Simulation summary

compound & space group & case & functional & remark & result \\
\hline
ThSi2-type Si$_2$Y & I4$_1$/amd, #141 & Bi$_{\mathrm{Si}}$, 1 in every 20 substituted & r²SCAN & - & D(E) averaged from about 0.4 eV below to about 0.4 eV above E$_F$ 0.385 states/eV per atom \\
orthorhombic S$_8$TaV$_2$W & Pmm2, #25 & - & rVV10 & - & D(E) averaged from about 0.4 eV below to about 0.4 eV above E$_F$ 0.471 states/eV per atom; spin polarization P close to the Fermi level -11.75 %; maximum local spin moment 1.035 Bohr magnetons \\
tetragonal Co$_2$GaHf$_2$InIr$_2$ & P$\bar{4}$m2, #115 & Va$_{\mathrm{Ir}}^{0}$, 32-atom supercell & GGA-PBEsol & - & D(E) averaged from about 0.4 eV below to about 0.4 eV above E$_F$ 0.473 states/eV per atom; spin polarization P close to the Fermi level 24.23 %; net spin magnetic moment per cell 5.07 Bohr magnetons; maximum local spin moment 0.912 Bohr magnetons \\
IrWNbO$_{9}$ & P3 & O-site Cl (next to 1 Ir and 1 W), 1 in every 27 substituted & GGA-PBEsol & - & D(E) averaged from about 0.4 eV below to about 0.4 eV above E$_F$ 0.342 states/eV per atom \\
triclinic CoCu$_3$Ni$_4$ & P1, #1 & - & GGA-PBEsol & - & D(E) averaged from about 0.4 eV below to about 0.4 eV above E$_F$ 1.107 states/eV per atom; spin polarization P close to the Fermi level -52.55 %; maximum local spin moment 1.642 Bohr magnetons \\
Y4Rh3Pd & P4/mmm & - & GGA-PBEsol & - & D(E) averaged from about 0.4 eV below to about 0.4 eV above E$_F$ 0.516 states/eV per atom \\
orthorhombic AgAl$_4$Au$_3$Sr$_2$ & C222, #21 & - & r²SCAN+SOC & - & D(E) averaged from about 0.4 eV below to about 0.4 eV above E$_F$ 0.449 states/eV per atom \\
trigonal AsBi$_2$Hf$_4$Sb & P$\bar{3}$m1, #164 & - & GGA-PBEsol & - & D(E) averaged from about 0.4 eV below to about 0.4 eV above E$_F$ 0.320 states/eV per atom \\
B11 AuTi & P4/nmm, #129 & Rh$_{\mathrm{Au}}$, 1 in every 16 substituted & GGA-PBEsol & - & D(E) averaged from about 0.4 eV below to about 0.4 eV above E$_F$ 0.649 states/eV per atom \\
NiSe & P-3m1 & neutral Se vacancy, 36-atom cell & HSE & - & D(E) averaged from about 0.4 eV below to about 0.4 eV above E$_F$ 0.535 states/eV per atom \\
tetragonal NNb$_8$ & P4$_2$/mnm, #136 & Ti$_{\mathrm{Nb}}$ (14-fold site), 1 in every 32 substituted & AM05 & - & D(E) averaged from about 0.4 eV below to about 0.4 eV above E$_F$ 0.943 states/eV per atom \\
CsCl-type AlFe & - & Hg$_{\mathrm{Al}}$, 12.5% Hg substitution & r²SCAN & doubtful: the cells may be in different spin or electronic states, so their differences needn't come from the stated change & D(E) averaged from about 0.4 eV below to about 0.4 eV above E$_F$ 1.076 states/eV per atom; spin polarization P close to the Fermi level -71.89 % \\
tetragonal NTiV$_3$ & P4/mmm, #123 & - & r²SCAN & - & D(E) averaged from about 0.4 eV below to about 0.4 eV above E$_F$ 0.894 states/eV per atom \\
monoclinic PdS$_6$Ta$_2$ & C2/m, #12 & Se$_{\mathrm{S}}$ (site 2 of 3), 1 in every 18 substituted & r²SCAN+D3(BJ)-ATM & - & D(E) averaged from about 0.4 eV below to about 0.4 eV above E$_F$ 0.096 states/eV per atom \\
pyrite-type O$_2$Ru & - & Ru-site vanadium, 1 in every 8 substituted & DFT-LDA & - & D(E) averaged from about 0.4 eV below to about 0.4 eV above E$_F$ 0.649 states/eV per atom \\
monoclinic Pd$_5$Zn$_6$ & C2/m, #12 & Pt$_{\mathrm{Pd}}$ (site 3 of 3), 1 in every 15 substituted & DFT-LDA & - & D(E) averaged from about 0.4 eV below to about 0.4 eV above E$_F$ 0.296 states/eV per atom \\
trigonal ordered Ga$_{0.5}$Al$_{0.5}$As & P$\bar{3}$m1, #164 & - & optB88-vdW & - & D(E) averaged from about 0.4 eV below to about 0.4 eV above E$_F$ 0.379 states/eV per atom \\
tetragonal AgO$_4$Ru & I4$_1$/a, #88 & - & OFR2 & - & D(E) averaged from about 0.4 eV below to about 0.4 eV above E$_F$ 0.498 states/eV per atom \\
Pd9Ni2Au & P4/mmm & neutral Au vacancy, 48-atom cell & r²SCAN & - & D(E) averaged from about 0.4 eV below to about 0.4 eV above E$_F$ 1.163 states/eV per atom; spin polarization P close to the Fermi level -49.96 %; net spin magnetic moment per cell 20.39 Bohr magnetons; maximum local spin moment 1.117 Bohr magnetons \\
trigonal Rh$_3$Ru$_{11}$ & P3m1, #156 & Ag$_{\mathrm{Ru}}$ (site 11 of 11), 3.03% Ag substitution & TASK & - & D(E) averaged from about 0.4 eV below to about 0.4 eV above E$_F$ 0.871 states/eV per atom \\
LaPt5Sb & P-1 & neutral Sb vacancy, 42-atom cell & GGA-PBEsol & - & D(E) averaged from about 0.4 eV below to about 0.4 eV above E$_F$ 0.603 states/eV per atom \\
trigonal AgLa$_{10}$Pb$_6$Zn & P$\bar{3}$1m, #162 & - & r²SCAN & - & D(E) averaged from about 0.4 eV below to about 0.4 eV above E$_F$ 0.973 states/eV per atom; isotropic shear modulus μ (Hill approximation) 21.98 GPa; Hill-averaged Young's modulus 57.19 GPa; polycrystalline Poisson's ratio ν (Hill average) 0.301; isotropic aggregate V$_P$ 3.117 km/s; shear sound speed (polycrystalline) 1.663 km/s \\
PtPd5 & C2/m & neutral Pd vacancy (site 3 of 3), 36-atom cell & r²SCAN & - & D(E) averaged from about 0.4 eV below to about 0.4 eV above E$_F$ 1.618 states/eV per atom \\
orthorhombic HfNb$_2$Pd$_{15}$Si$_3$ & Cmmm, #65 & - & GGA-PBEsol & - & D(E) averaged from about 0.4 eV below to about 0.4 eV above E$_F$ 0.618 states/eV per atom; isotropic shear modulus μ (Hill approximation) 66.86 GPa; Hill-averaged Young's modulus 180.7 GPa; ω$_{max}$(Γ) of the simulation cell 358.0 cm-1; ΔE$_{mix}$ vs. P4/mmm NbPd$_5$Si and P4/mmm HfPd$_5$Si 1.379 meV atom⁻¹; polycrystalline Poisson's ratio ν (Hill average) 0.351 \\
rhombohedral Cu$_7$In$_6$ & R$\bar{3}$m, #166 & - & GGA-PBEsol & - & D(E) averaged from about 0.4 eV below to about 0.4 eV above E$_F$ 0.302 states/eV per atom \\
tetragonal PtTa & P4/nmm, #129 & - & r²SCAN+SOC & - & D(E) averaged from about 0.4 eV below to about 0.4 eV above E$_F$ 0.458 states/eV per atom \\
tetragonal Ge$_3$La$_2$Pd$_4$Si & P$\bar{4}$m2, #115 & Ag$_{\mathrm{Pd}}$ (site 1 of 3), 1 in every 16 substituted & HISS & - & D(E) averaged from about 0.4 eV below to about 0.4 eV above E$_F$ 0.365 states/eV per atom \\
tetragonal AlSc$_2$Y & P4/mmm, #123 & - & SCAN+rVV10 & - & D(E) averaged from about 0.4 eV below to about 0.4 eV above E$_F$ 1.193 states/eV per atom \\
orthorhombic CaCu$_4$La$_2$Si$_4$ & Immm, #71 & Va$_{\mathrm{Cu}}^{0}$ (4-fold site), 33-atom supercell & r²SCAN+SOC & - & D(E) averaged from about 0.4 eV below to about 0.4 eV above E$_F$ 0.440 states/eV per atom \\
tetragonal BiInMg$_2$ & P4/mmm, #123 & As$_{\mathrm{Bi}}$, 1 in every 8 substituted & HSE & - & D(E) averaged from about 0.4 eV below to about 0.4 eV above E$_F$ 0.332 states/eV per atom \\
orthorhombic AlNZr$_3$ & Cmcm, #63 & S$_{\mathrm{N}}$, 1 in every 6 substituted & GGA-PBEsol & - & D(E) averaged from about 0.4 eV below to about 0.4 eV above E$_F$ 0.600 states/eV per atom \\
rhombohedral Co$_8$CuHf$_3$ & R3m, #160 & Co$_{\mathrm{Hf}}^{0}$ (next to 12 Co, 3 Cu and 1 Hf), 36-atom supercell & GGA-PBEsol & - & D(E) averaged from about 0.4 eV below to about 0.4 eV above E$_F$ 1.293 states/eV per atom; spin polarization P close to the Fermi level -38.84 %; net spin magnetic moment per cell 22.13 Bohr magnetons; maximum local spin moment 1.811 Bohr magnetons \\